Q: What does r2SCAN with HSE06 band edges give for a missing Mg atom in orthorhombic Mg₂(BO₃)F [Pnma] (site 4c at 0.13 0.25 0.57) (remark: further charges may be stable)?
A: The emission width at 300 K (electron capture at charge -1) is 0.86 eV.

Task: estimate the r2SCAN meta-GGA result for a N-for-O substitution neighboring a missing O atom in bixbyite Sc₂O₃.
Answer: metastable transition level above valence band (+5/+4) -0.26 eV, metastable transition level above valence band (+4/+3) 0.82 eV and metastable transition level above valence band (+3/+2) 0.49 eV